{"compound": "Ag2NiMnO4", "space_group": "P2/c", "method": "r2SCAN+U", "bulk modulus [GPa]": 152}